First-principles data

PbHf2B in P6_3/mmc, hexagonal was studied in r²SCAN, where its formation energy from the elements equals -0.6 eV atom⁻¹. Arsenic on the selenium site in ordered Sb2Se2.625S0.375 in P-1, triclinic was studied in r²SCAN+rVV10, against HSE06's band edges, where its ionisation energy of the defect's deepest level with respect to the closer band edge equals 0.63 eV, its donor ionization energy ΔE_D from the conduction band edge equals 0.85 eV and its acceptor transition level of the dopant relative to the valence-band maximum equals 0.63 eV. Within an optimally tuned hybrid (PBE-based), In2CuS3I in Cm, monoclinic is found to have a tuned short-range Hartree–Fock exchange fraction of 27.8 % and a mean-square spread of the Wannier orbital chosen for optimal tuning of 0.62 Å². Within r²SCAN+rVV10, Sn3Te2Se in P-3m1, trigonal is found to have a formation energy from the elements of -0.3 eV atom⁻¹. Within r²SCAN+U, TiV3O9 in C2/m is found to have a G of 54 GPa and a Young's modulus of 142 GPa. A (001)-oriented surface of Ti6ON2 in Pnnm, orthorhombic was studied in r²SCAN, where its γ_surf equals 2.6 J/m2. Tl2ZnSiTe4 in I-42m was studied in r²SCAN+rVV10, where its K_0 equals 29 GPa. Within r²SCAN+rVV10, Al2Sr3O6 in I4/mmm, tetragonal (remark: or more) is found to have a hole effective mass in the heaviest direction of 50 m0. Zn2CdTe3 in Cc, monoclinic (face: (0 1 0), atoms: as cut) was studied in a search for surface states (r²SCAN+rVV10), where its calculated portion of the bandgap spanned by surface states equals 0.28 eV, its calculated in-gap extent of occupied surface states above the bulk VBM equals 0.00 eV and its calculated extent of unoccupied surface states into the band gap equals 0.28 eV. Within r²SCAN, PdRhLaGe2 in I-4m2, tetragonal is found to have a formation energy from the elements of -0.9 eV atom⁻¹. AlGeP in P3m1, trigonal was studied in r²SCAN+rVV10, where its net spin moment equals 0.0 μ_B/atom. A (112)-oriented surface of NbAs in I4_1md, tetragonal was studied in r²SCAN, where its γ_surf equals 1.9 J/m2.